First-principles data

Within harmonic transition-state theory on RPBE//rev-vdW-DF2, the reaction Ru(acac)2(CO)2* → Ru(acac)(CO)2* + acac* on Ru(10-15) precovered with 5.9 O per nm² (1.69 nm² cell, acac: acetylacetonate) (remark: the layer rearranges into a higher form than its reference, and a lower one may exist; the search may have missed a lower arrangement of the layer; DFT didn't follow the whole path; may be too fast, as any rise to the separated fragments isn't counted) is found to have a log10 γ (reaction probability per gas-phase collision with the surface, no blocking by the layer, 300 °C) of -31.8.